ZrCp(NMe2)3 adsorbed on a free monolayer of MoS2, with one top S in 16 missing, 0.72 intact molecules per nm²
functional: RPBE-D3//r2SCAN+rVV10
remark: not checked against measurements; the gap nearly closes, so it's sensitive to the cell and method
binding energy to the surface (negative if bound): -0.95 eV

ClF3 on fluorinated cubic bixbyite In2O3(111) with F_br at 3.4 nm⁻², 0.56 intact molecules per nm²
functional: HSE06-D3//r2SCAN+rVV10
remark: not checked against measurements; partly dissociated, with a bond stretched by over 18%; at best metastable, as a reacted form is lower in r2SCAN+rVV10
binding energy to the surface (negative if bound): -1.20 eV

ZnF2 adsorbed on the Pt (111) facet
functional: r2SCAN+rVV10//rev-vdW-DF2
remark: the same calculation in rev-vdW-DF2 missed its lab check
ΔE_ads (negative for stable adsorption): -1.49 eV
formation energy w.r.t. Zn(s) + HF(g) + H2(g): -0.91 eV

CuI on Al-terminated theta-phase CuAl2(001) with a preadsorbed hydrogen density of 19.2 × 10¹⁴ atoms/cm², lateral cell area: 1.46 nm²
functional: rev-vdW-DF2
remark: this method missed its lab check on clean surfaces
ΔE_ads (negative for stable adsorption): -3.35 eV
E_ads − E_ads(clean surface), positive if weaker: -0.16 eV